Sb4Sn3Sr (space group No. 62); r2SCAN+rVV10; sunlight absorbed by an opaque piece 51 %; daylight through a 10 nm film 16 %; width of hyperbolic range 0.00 eV; mean interband ε2 from 800 to 2500 nm 7.1
Zr2Ni2InBi (space group I-42d); r²SCAN; quadrupole coupling size (Ni) 12.9 MHz; highest NQR line (Ni) 7.35 MHz; field gradient Vzz (In) -1.46 ×10²¹ V/m²; field gradient's asymmetry (In) 0.00; quadrupole coupling size (In) 27.2 MHz; highest NQR line (In) 4.53 MHz
C3CrMoY2 (space group No. 8); r²SCAN; plasma frequency 2.37 eV; rms Fermi velocity 2.74 ×10⁵ m/s; resistivity times mean free path 26.0 ×10⁻¹⁶ Ω m²; lowest plasma frequency 1.44 eV; highest plasma frequency 3.06 eV; resistivity times mean free path along best axis 16.8 ×10⁻¹⁶ Ω m²
BiPd6Sb (space group No. 51); r²SCAN; electrons per atom (filled shells, Pd 4d) 9.4; band centre from the Fermi level (filled shells, Pd 4d) -2.80 eV; electrons per atom (filled shells, Bi 6s) 1.7; band centre from the Fermi level (filled shells, Bi 6s) -11.42 eV; electrons per atom (filled shells, Bi 6p) 3.0; band centre from the Fermi level (filled shells, Bi 6p) -4.36 eV
HgAlICl4 (space group C2/m); r2SCAN+rVV10; energy of formation -1.25 eV per atom
Ga5Pt (space group No. 140); r²SCAN; mean Bader charge (Pt) -1.37 e; mean Bader charge (Ga) 0.27 e
Y2NpN4 (space group Pbam); r²SCAN; sizes of spin moments (with spin-orbit coupling, Np) 0.93 μB
AtNTh (space group No. 129); HSE06; calculated least direct gap 3.53 eV; calculated band gap with spin-orbit coupling 2.71 eV; calculated least direct gap with spin-orbit coupling 2.71 eV
Tl3Bi2SbTe6 (space group C2/m); r2SCAN+rVV10 shifted to the HSE06 gap; refractive index at 589 nm (at 37° from c) 7.18; refractive index at 589 nm (along b) 7.14; refractive index at 589 nm (at 19° from a) 7.33
BaCaMnSe3 (space group No. 63); r2SCAN+rVV10; mean Bader charge (Ba) 1.47 e; mean Bader charge (Ca) 1.48 e; mean Bader charge (Mn) 1.00 e; mean Bader charge (Se) -1.32 e
PaRb3Se8Y3 (space group No. 166); r2SCAN+rVV10 shifted to the HSE06 gap; refractive index at 589 nm (across c) 2.32; refractive index at 589 nm (along c) 2.15
WAlSi (space group Fdd2); r²SCAN; states at the Fermi level per eV per atom of its element (W 5d) 0.98; states at the Fermi level per eV per atom of its element (Al 3p) 0.10; states at the Fermi level per eV per atom of its element (Si 3p) 0.087
CrGa2Pt8 (space group No. 12); r²SCAN; volume 15.0 Å³ per atom
EuSn(AsO4)2 (space group C2/m); r²SCAN; sizes of spin moments (with spin-orbit coupling, Eu) 6.63 μB
SrCeAg2F8 (space group Pmmm); r²SCAN; calculated band gap 0.39 eV
MgY5 (space group No. 12); r²SCAN; nearest neighbours (Y–Mg) 3.19 Å
C16H26NiO2S4 (space group P-1); r2SCAN+rVV10; mean Bader charge (Ni) 0.58 e; mean Bader charge (H) 0.01 e; mean Bader charge (C) 0.08 e; mean Bader charge (O) -1.14 e; mean Bader charge (S) 0.02 e
AuIn4Zn (space group No. 123); r²SCAN; states at Fermi level with spin-orbit coupling 0.35 per eV per atom
Mg2Pd8Zr (space group No. 12); r²SCAN; permittivity at 633 nm (ε1) -0.89; permittivity at 633 nm (ε2) 24
Mg2ZrPd2 (space group Cmmm); r²SCAN; width of hyperbolic range 0.00 eV; mean interband ε2 from 800 to 2500 nm 30
AlRu4Zr5 (space group No. 123); r²SCAN; interband ε2 (3 eV) 21; interband ε2 (5 eV) 13
FeOSeYb (space group No. 186); r²SCAN; nearest neighbours (Fe–O) 1.88 Å; nearest neighbours (Yb–O) 2.30 Å; nearest neighbours (Fe–Se) 2.44 Å
C15H19CoO (space group No. 2); r2SCAN+rVV10; field gradient Vzz (Co) 10.5 ×10²¹ V/m²; field gradient's asymmetry (Co) 0.21; quadrupole coupling size (Co) 107 MHz; highest NQR line (Co) 22.8 MHz; field gradient Vzz (O) -17.6 ×10²¹ V/m²; field gradient's asymmetry (O) 0.17
BaCaCu2Ga2 (space group No. 164); r²SCAN; mean Bader basin volume (Ba) 29.7 Å³; mean Bader basin volume (Ca) 13.2 Å³; mean Bader basin volume (Cu) 22.6 Å³; mean Bader basin volume (Ga) 25.5 Å³
Br8KNaPu2 (space group No. 10); r2SCAN+U; energy above hull 38 meV/atom; density 4.49 g/cm³
Sc3Si8Zr (space group No. 25); r²SCAN; field gradient Vzz (Zr) 1.04 ×10²¹ V/m²; field gradient's asymmetry (Zr) 0.94; quadrupole coupling size (Zr) 4.42 MHz; highest NQR line (Zr) 1.18 MHz
CuN7P4 (space group No. 31); r²SCAN; mean electron mass 1.40 electron masses
AsBaCaMgP (space group No. 36); HSE06; calculated least direct gap 1.50 eV; calculated band gap with spin-orbit coupling 1.29 eV
LaPd4As2 (space group Cmmm); r²SCAN; width of hyperbolic range 0.00 eV; mean interband ε2 from 800 to 2500 nm 27
ErGa (space group Cmcm); r²SCAN; plasma frequency 3.45 eV; rms Fermi velocity 4.42 ×10⁵ m/s; resistivity times mean free path 19.3 ×10⁻¹⁶ Ω m²; lowest plasma frequency 2.81 eV; highest plasma frequency 4.00 eV; resistivity times mean free path along best axis 14.3 ×10⁻¹⁶ Ω m²
AsNbSe3 (space group No. 62); r2SCAN+rVV10; electrons per atom (filled shells, Nb 4d) 4.1; band centre from the Fermi level (filled shells, Nb 4d) -2.43 eV; electrons per atom (filled shells, As 4s) 1.8; band centre from the Fermi level (filled shells, As 4s) -11.27 eV; electrons per atom (filled shells, As 4p) 2.8; electrons per atom (filled shells, Se 4p) 4.3
La11Pt4In9 (space group Cmmm); r²SCAN; electrons per atom (filled shells, In 5s) 1.2; band centre from the Fermi level (filled shells, In 5s) -5.42 eV; electrons per atom (filled shells, In 5p) 2.0; band centre from the Fermi level (filled shells, In 5p) -1.68 eV